Calculated properties

With r²SCAN ΔSCF on r²SCAN+rVV10 geometries, we obtain for a surface Ru atom (bonded to 6 Al and 4 Ru, and to C and O of the adsorbate; 0.1 Å above the adsorbate-free surface's top heavy atom; one of 2 alike) beside intact adsorbed Co(CO)3(NO) on bare RuAl(110) surface (surface coverage 1.00 nm⁻²) (remark: its lab check passed, but had no case like this; at best metastable, as a reacted form is lower) a Ru 3d5/2 BE shift from the substrate signal of 0.19 eV, an initial-state contribution to the Ru 3d5/2 core-level shift relative to the substrate peak of 0.25 eV and a ΔBE_final(Ru 3d5/2) vs. substrate peak of -0.06 eV. With RPBE ΔSCF on r²SCAN+rVV10 geometries, we obtain for a Ru atom (in O3Ru; bonded to 3 O, and to 2 Cu of the surface) of the adsorbed product of the step RuO4 → RuO3* + O* on adsorbate-free Cu(111) (surface coverage 1.14 nm⁻²) (remark: not checked against measurements; the product may have lower forms; less sure for a transition metal in a compound) a Ru 3d5/2 BE shift from Ru with 4 bonded O neighbors in RuO₄ vapor (WF of the adsorbate-free surface added) of -9.17 eV. Calculations on a Ru atom (bonded to 10 C) of gaseous bis(ethylcyclopentadienyl)ruthenium (Ru(EtCp)2) (molecule in isolation) with PBEsol ΔSCF on r²SCAN+rVV10 geometries (remark: its lab check passed, but lacked some of these elements; less sure for a transition metal in a compound) yield a core-level Ru 3d5/2 binding-energy shift (relative to Ru bonded to 10 C in gaseous RuCp2) of -0.29 eV. With r²SCAN ΔSCF on r²SCAN+rVV10 geometries, we obtain for a Ru atom (in a molecule with no bond to the surface; bonded to 10 C) of intact adsorbed RuCp2 on a-SiO₂ (4.1 OH/nm²) (surface coverage 0.69 nm⁻²) (remark: not checked against measurements; one small patch, and a learned potential made the glass; the surface is metastable, as it has a lower form; less sure for a transition metal in a compound) a core-level Ru 3d5/2 binding-energy shift (relative to Ru bonded to 10 C in gaseous RuCp2) of 0.27 eV, an initial-state part of the Ru 3d5/2 shift (relative to Ru bonded to 10 C in gaseous RuCp2) of 0.99 eV and a final-state (screening) part of the Ru 3d5/2 shift (relative to Ru bonded to 10 C in gaseous RuCp2) of -0.72 eV. With r²SCAN ΔSCF on r²SCAN+rVV10 geometries, we obtain for a Ru atom (in C8H10O2Ru; bonded to 6 C, and to Ti of the surface) of the adsorbed product of the step Ru(dmbd)(CO)3 → Ru(dmbd)(CO)2* + CO* (dmbd = 2,3-dimethylbutadiene) on bare TiN(100) surface (surface coverage 0.86 nm⁻²) (remark: not checked against measurements; the product may have lower forms; less sure for a transition metal in a compound) a core-level Ru 3d5/2 binding-energy shift (relative to Ru bonded to 7 C in gaseous Ru(dmbd)(CO)3, after adding the adsorbate-free surface's work function) of -4.11 eV, an initial-state part of the Ru 3d5/2 shift (relative to Ru bonded to 7 C in gaseous Ru(dmbd)(CO)3, after adding the adsorbate-free surface's work function) of -2.01 eV and a final-state (screening) part of the Ru 3d5/2 shift (relative to Ru bonded to 7 C in gaseous Ru(dmbd)(CO)3, after adding the adsorbate-free surface's work function) of -2.10 eV. Calculations on a Ru atom (in C14H17Ru; bonded to 10 C) of the adsorbed product of the step Ru(EtCp)2 → C14H17Ru* + H* (Ru(EtCp)2 dissociates at a C-H bond of an ethyl's CH3) on adsorbate-free Ru(0001) (surface coverage 0.99 nm⁻²) with RPBE ΔSCF on r²SCAN+rVV10 geometries (remark: not checked against measurements; the product may have lower forms; a charge-transfer final state, so the main line may lie higher; less sure for a transition metal in a compound) yield a core-level Ru 3d5/2 binding-energy shift (relative to Ru bonded to 10 C in gaseous Ru(EtCp)2, after adding the adsorbate-free surface's work function) of -0.18 eV. With RPBE ΔSCF on r²SCAN+rVV10 geometries, we obtain for a Ru atom (in O3Ru; bonded to 3 O, and to Ir of the surface) of reacted RuO4 (split into O3Ru (on Ir) and O (on Ir)) on bare Ir(111) (coverage 0.98 per nm²) (remark: not checked against measurements; other products may be lower; less sure for a transition metal in a compound) a Ru 3d5/2 BE shift from Ru with 4 bonded O neighbors in RuO₄ vapor (WF of the adsorbate-free surface added) of -7.80 eV. With r²SCAN ΔSCF on r²SCAN+rVV10 geometries, we obtain for a Ru atom (bonded to 7 C, and to 3 Mo of the surface) of intact adsorbed (benzene)(1,3-cyclohexadiene)ruthenium on adsorbate-free Mo(110) (surface coverage 0.89 nm⁻²) (remark: not checked against measurements; partly dissociated, with a bond stretched by over 18%; less sure for a transition metal in a compound) a core-level Ru 3d5/2 binding-energy shift (relative to Ru bonded to 10 C in gaseous Ru(C6H6)(chd), after adding the adsorbate-free surface's work function) of -0.39 eV, an initial-state part of the Ru 3d5/2 shift (relative to Ru bonded to 10 C in gaseous Ru(C6H6)(chd), after adding the adsorbate-free surface's work function) of 1.99 eV and a final-state (screening) part of the Ru 3d5/2 shift (relative to Ru bonded to 10 C in gaseous Ru(C6H6)(chd), after adding the adsorbate-free surface's work function) of -2.38 eV.